Computed values

TaW2MoS8 (Pmm2), uniaxially strained by -2% along [100] by LDA -> mean atomic volume 17 Å^3/atom